rhombohedral V2Ti3CN4 in R-3m
functional: DFT-LDA
calculated E_g: 0.0 eV

ordered MoS0.5Se1.5, two-dimensional structure, biaxial in-plane strain ε = +1.6%
functional: GFN1-xTB (tight binding)
calculated E_g: 1.0 eV

rhombohedral GaY3N4 in R-3m
functional: DFT (PBEsol)
calculated E_g: 0.7 eV

rhombohedral GeSb2Se4 in R-3m
functional: DFT (PBEsol)
calculated E_g: 0.0 eV

HfZrO4 in P21, +2.4% biaxial strain in the (001) plane
functional: DFT (PBE)
calculated E_g: 3.9 eV

PtS2, two-dimensional structure
functional: SCAN
calculated E_g: 2.2 eV

hexagonal In2CdSiO6 in P-6m2
functional: RPBE
calculated E_g: 0.0 eV

RuPt2Ni3Si3 in Amm2
functional: r2SCAN meta-GGA
calculated E_g: 0.0 eV

orthorhombic TiNbSrBaO6 in Pmmm
functional: DFT-LDA
calculated E_g: 0.0 eV

monoclinic ordered InGa0.5Al0.5O3 in Cm
functional: HSE06@PBE
calculated E_g: 3.4 eV

orthorhombic CdGeAs2 in Aem2, +1.6% (100) biaxial strain
functional: HSE06 hybrid DFT
calculated E_g: 0.0 eV
experiment: unstrained CdGeAs2 (phase not stated): band gap = 0.54 eV (single crystal, 80 K, photoconductivity)

PbSc2TiO6 in R32
functional: HSE06 hybrid DFT
calculated E_g: 2.5 eV

orthorhombic ordered In0.25Ga0.5Al0.25Sb in Pmm2, -1.5% strain applied along the [100] axis
functional: DFT (PBEsol)
remark: doubtful: the gap is so narrow that the bands may be crossed or inverted
calculated E_g: 0.1 eV

Ag6Cr2O8BrCl in P4mm
functional: DFT-LDA
calculated E_g: 0.7 eV

Hf2Ti2CN3 in Cm, -0.8% biaxial strain in the (001) plane
functional: DFT (PBE)
calculated E_g: 0.0 eV

orthorhombic Au2Pd2Pt3Ni in Fmm2, +2.25% biaxial (010) strain at constant perpendicular cell length
functional: DFT (PBE)
calculated E_g: 0.0 eV